Calculated properties

clean Cu2O(111) slab, surface Cu atom (bonded to O, and to F of the adsorbate; 0.7 Å below the adsorbate-free surface's top heavy atom) beside reacted HF (split into F (on Cu) and H (on O)), adsorbed at a surface density of 0.81 × 10¹⁴ per cm² by PBEsol ΔSCF on r2SCAN+rVV10 geometries (remark: its lab check passed, but had no case like this; another termination may be more stable; the surface is metastable, as it has a lower form; includes a rearrangement of the slab; other products may be lower; less sure for a transition metal in a compound) => Cu 2p3/2 chemical shift referenced to the substrate's own Cu 2p3/2 line -0.02 eV